Simulation summary

Calculations on tetragonal (P42/nmc) ZrO2:Al with Al at a cation-site fraction of 12.5% and compensating V_O at an O-site fraction of 3.12% (clamped to the polar phase's (001) plane at -2% biaxial strain, in its own lowest orientation, one quasi-random Zr28Al4O62 cell) with r2SCAN+rVV10 (remark: the tetragonal cell is distorted, and is tetragonal only on average) yield a mean Born effective charge on Al atoms of 3.23 e, a mean Born effective charge on Zr atoms of 5.29 e and a mean Born effective charge on O atoms of -2.60 e.